DFT results

GGA-PBEsol run on NiCo3Fe3 (I4mm, tetragonal), (110) surface plane, d_slab = 5.2 Å finished: electronic density of states near the Fermi level (within about 0.2 eV) = 1.154 states/eV per atom, spin polarization near the Fermi level = -63.96 %, max. atomic spin moment ms = 2.916 Bohr magnetons
BEEF-vdW run on cubic In2Ge2O7 finished: calculated largest energy gap near the Fermi level = 1.543 eV, calculated occupied-unoccupied gap = 1.543 eV [expt.: In2Ge2O7 (C2/m): band gap = 4.43 eV]
MS0 run on Sc2LaNO2 (P-3m1, trigonal), (11-20) surface plane, d_slab = 9.7 Å finished: electron work function = 2.5 eV
r2SCAN+D3(BJ)-ATM run on InMg2PN4 (Pmn21, orthorhombic), germanium incorporated on the indium sublattice, sublattice concentration 1/8 finished: cell spin magnetic moment = 1 Bohr magnetons, max. atomic spin moment ms = 0.117 Bohr magnetons
HSE run on Fe4Cs7F15 (P21/c, monoclinic) (remark: doubtful: it includes the strain energy of another functional's geometry) finished: ΔEf = -2.7 eV/atom
SG4 run on Pt2Rh2Ti3 (C2/m, monoclinic), (001) surface plane, d_slab = 12.6 Å finished: electronic density of states near the Fermi level (within about 0.2 eV) = 0.826 states/eV per atom
r²SCAN run on Li2MgSiS4 (I-42m, tetragonal) finished: ΔEf = -1.3 eV/atom
SevenNet-l3i5 (machine-learned potential) run on GaNi4Fe3 (I4/mmm, tetragonal) finished: mean atomic volume = 11 Å^3/atom
LDA run on ZnAuRh2Ba4 (P-6m2, hexagonal) (remark: doubtful: it includes the strain energy of another functional's geometry) finished: ΔEf = -0.2 eV/atom
HSE run on Ga4V2Sc (I4/mmm, tetragonal), (101) surface plane, d_slab = 8.0 Å finished: electronic density of states near the Fermi level (within about 0.2 eV) = 0.571 states/eV per atom
r²SCAN run on La3Rh2 (R-3), neutral La vacancy (14-fold site), 30-atom cell finished: electronic density of states near the Fermi level (within about 0.4 eV) = 0.706 states/eV per atom
GGA-PBEsol run on PtNiCo4W2 (Cmmm, orthorhombic) finished: mean atomic volume = 12 Å^3/atom
HSE run on AgPd3Ca2 (R-3m, rhombohedral), neutral silver vacancy, 24-site supercell, all Δμ = 0 relative to the elemental phases (remark: doubtful: it includes the strain energy of another functional's geometry) finished: E_f = 1.3 eV
GGA-PBEsol run on chalcopyrite AlAgS2, tin incorporated on the silver sublattice, sublattice concentration 1/8 (remark: doubtful) finished: cell spin magnetic moment = 0.298 Bohr magnetons, max. atomic spin moment ms = 0.056 Bohr magnetons
v2-sregTM run on Zn4Rh2Mg3 (C2/m, monoclinic), (100) surface plane, d_slab = 8.3 Å finished: electron work function = 3.9 eV
r²SCAN run on Al4CuIr3 (P4/mmm, tetragonal), (110) surface plane, d_slab = 8.4 Å finished: average nearest-neighbor distance ⟨dNN⟩ = 2.536 Å, film thickness measured between the outermost atomic centers = 6.604 Å, minimum distance between any two atoms = 2.498 Å